Within r2SCAN meta-GGA, VCo2Ni [R-3m] is found to have a highest magnetic moment on any atom of 1.12 μ_B, a magnetic polarization J of 0.30 T and a magnitude of the spin polarization at the Fermi level of 37 %. TiFePt2 [I4/mmm] was studied in r2SCAN meta-GGA, where its highest magnetic moment on any atom equals 3.04 μ_B, its magnetic polarization J equals 0.54 T, its magnitude of the spin polarization at the Fermi level equals 19 % and its energy of the lowest non-ferromagnetic order relative to the ferromagnetic state equals 105 meV per magnetic atom. Within r2SCAN meta-GGA, NaHgPO4 [Cmcm, orthorhombic] is found to have a shear modulus G of 36 GPa and a Young's modulus of 93 GPa. molybdenum diphosphide [Cmc21, orthorhombic] was studied in the RPA on a reaction (on r²SCAN's orbitals), where its average potential for lithium uptake down to 0.05 V in the random phase approximation equals 0.80 V. Within r2SCAN meta-GGA, Cu2MgSiTeSe3 [Cm, monoclinic] is found to have a shear modulus G of 25 GPa and a Young's modulus of 66 GPa. Zn2V4O9 [P-1] was studied in r²SCAN+U, where its shear modulus G equals 80 GPa and its Young's modulus equals 213 GPa. Within r²SCAN+U, Li2CuW2O8 [P-1, triclinic] is found to have a magnetic moment of 0.00 μB/atom. Within r2SCAN meta-GGA, the (301) surface plane of molybdenum iron boride [P4/mbm, tetragonal] is found to have a surface energy γ of 3.25 J m-2. G-phase Zr6Co16Ge7 was studied in r2SCAN meta-GGA, where its bulk modulus equals 175 GPa. Within r2SCAN meta-GGA, Ag2HgGeSe4 [I-42m, tetragonal] is found to have a density of 6.28 g/cm^3, a ΔE vs. competing phases of 8 meV per atom and an E_coh of 2.77 eV atom⁻¹. Within r2SCAN meta-GGA, Sc5SbTe5 [C2/m, monoclinic] is found to have an E_form of -1.35 eV atom⁻¹. Within DD-RSH-CAM, LiPrS2 [R-3m, rhombohedral] (remark: 4f levels left out) is found to have an offset of the lowest direct gap above the band gap calculated with DD-RSH-CAM of 0.87 eV.